| Crystal | Method | Remark | Result |
|---|---|---|---|
| hexagonal WC(10$\bar{1}$0) on tetragonal Cu$_2$ZnSnSe$_4$(001), fit 3 | r²SCAN+rVV10 | this method failed a lab check: work of separation | work of separation 1.00 J/m² |
| Al0.0625Ga0.9375Sb/In0.0625Ga0.9375Sb on GaSb(001) | HSE06 with spin–orbit coupling | - | electron barrier from the first layer into the second -0.0885 eV; hole barrier from the first layer into the second -0.0521 eV; calculated first layer's gap 0.640 eV; calculated second layer's gap 0.499 eV |
| P4/nmm LaOBr(001) on Fd-3m ZnCr2O4(100) | r²SCAN+rVV10 with HSE06 band edges | - | valence offset (film less substrate) -0.140 eV; conduction offset (film less substrate) 0.629 eV |
| Re(0001) on LaAlO$_3$(10$\bar{1}$0) (rhombohedral perovskite type) | r²SCAN+rVV10 | this method failed a lab check: a work of adhesion's change between two substrates | work of separation 1.18 J/m²; work of adhesion (at most twice the metal's surface energy) 1.18 J/m²; contact angle 129 degrees |
| tetragonal HfSiS(001) on monoclinic TaAs$_2$(10$\bar{1}$), fit 2 | r²SCAN+rVV10 | - | work of separation 0.529 J/m²; shortest distance across 2.91 Å; contact potential -0.349 eV |
| amorphous SiO$_2$ covered by La$_3$Mg | r2SCAN | a learned potential made the glass | effective work function 3.23 eV; work function of the parted electrode 2.81 eV |
| α-Al(110) on β-Mg$_2$Si(111) | r²SCAN+rVV10 | - | shortest distance across 2.65 Å; interface dipole 1.16 eV |
| cubic V$_3$Si(100) on tetragonal TaAs(001) | r²SCAN+rVV10 | - | shortest distance across 2.52 Å; contact potential -0.574 eV |
| cubic CoAl$_2$O$_4$(100)/chalcopyrite MgGeAs$_2$(001) heterojunction | r²SCAN+rVV10 with HSE06 band edges | - | valence offset (film less substrate) -2.54 eV; conduction offset (film less substrate) 1.04 eV |
| cubic Xe(110)/tetragonal ScVO$_4$(100) heterojunction | r²SCAN+rVV10 with HSE06 band edges | - | valence offset (film less substrate) 0.288 eV; conduction offset (film less substrate) 3.12 eV |
| cubic TiC(100) on face-centered cubic Ag(100) | r²SCAN+rVV10 | - | work of separation 1.61 J/m²; shortest distance across 2.35 Å; contact potential 0.312 eV |
| orthorhombic Ti$_9$Se$_2$(010) on PbFCl-type BaHCl(001) | r²SCAN+rVV10 | - | shortest distance across 2.56 Å; interface dipole 0.732 eV |
| cubic Y$_2$O$_3$(110)/cubic PbSe(110) heterojunction | r²SCAN+rVV10 with HSE06 band edges | - | valence offset (film less substrate) -2.44 eV; conduction offset (film less substrate) 2.93 eV |
| F-43m BAs(110) on I-42d SiO2(001) | r²SCAN+rVV10 | - | work of separation 0.744 J/m²; shortest distance across 1.44 Å; interface dipole 0.108 eV |
| CdTe(001)–α-FeSi$_2$ interface | r2SCAN | - | interface energy 1.88 J/m² |
| orthorhombic MgGeN$_2$(100)/orthorhombic Cu$_2$CdGeS$_4$(110) heterojunction | r²SCAN+rVV10 with HSE06 band edges | - | valence offset (film less substrate) -0.292 eV; conduction offset (film less substrate) 2.18 eV |
| orthorhombic CsCuO(110) on 4H SiC(10$\bar{1}$0) | r²SCAN+rVV10 | - | work of separation 0.367 J/m²; shortest distance across 3.35 Å; interface dipole -2.56 eV |
| R-3m PtCoO2(11-20) on Cmc21 Si2N2O(010), fit 2 | r²SCAN+rVV10 with HSE06 band edges | this method failed a lab check: a barrier's change between two metals on one substrate | electron barrier 4.66 eV; hole barrier 1.99 eV |
| rhombohedral Bi(01$\bar{1}$2) on cubic YN(100) | r²SCAN+rVV10 | - | shortest distance across 2.98 Å; interface dipole 0.979 eV |
| Fd-3m YIr2(111) on Pbcn Mo2C(010) | r²SCAN+rVV10 | - | work of separation 4.13 J/m²; shortest distance across 2.09 Å; contact potential -0.200 eV |
| tetragonal FePt(001) on tetragonal InGaSb$_2$(001) [zincblende (100)] | r²SCAN+rVV10 | - | shortest distance across 2.54 Å; interface dipole 0.786 eV |
| amorphous SiN$_{1.04}$O$_{0.44}$ deposited on GaN | r²SCAN with hybrid band edges | a learned potential made the glass | hole barrier 0.0750 eV |
| tetragonal CaHI(001)/ilmenite-type CaSnO$_3$(0001) heterojunction | r²SCAN+rVV10 with HSE06 band edges | - | valence offset (film less substrate) -0.767 eV; conduction offset (film less substrate) -1.66 eV |
| MAX-phase Ti$_2$AlN(0001) on cubic CoSi$_2$(110), fit 3 | r²SCAN+rVV10 | - | work of separation 4.91 J/m²; shortest distance across 2.29 Å; contact potential -0.105 eV |
| hexagonal BaAg$_5$(11$\bar{2}$1) on fcc Cu(110), fit 3 | r²SCAN+rVV10 | - | work of separation 2.21 J/m²; shortest distance across 2.51 Å; contact potential -1.22 eV |
| HfO$_2$(010) [Pbca]/cubic Rb$_2$TeCl$_6$(100) heterojunction | r²SCAN+rVV10 with HSE06 band edges | - | valence offset (film less substrate) -0.270 eV; conduction offset (film less substrate) 2.66 eV |
| fcc Pt(110) on rhombohedral RbIO$_3$(11$\bar{2}$0) | r²SCAN+rVV10 | - | shortest distance across 2.04 Å; interface dipole 1.18 eV |
| MgNi on amorphous Al2O3 | r2SCAN | a learned potential made the glass; this method failed a lab check: effective work function on HfO₂ | effective work function 3.39 eV |
| cubic TaC(100) on cubic TaN(100), fit 2 | r²SCAN+rVV10 | - | work of separation 1.71 J/m²; shortest distance across 2.15 Å; contact potential 0.371 eV |
| PtSe2 on CdPSe3 | r²SCAN+rVV10 | - | binding energy 13.6 meV/Å²; spacing 3.50 Å; interface dipole 0.103 eV |
| amorphous ZrO$_2$ covered by InW | r2SCAN | a learned potential made the glass | work function of the parted electrode 4.22 eV; unrelaxed work of separation 0.685 J/m² |
| Os(10$\bar{1}$0)/ML HfSe$_2$ junction | r²SCAN+rVV10 | - | unrelaxed work of separation 1.31 J/m²; spacing 2.27 Å; work function of the contact 5.12 eV; change of vacuum level on adding the sheet -0.216 eV |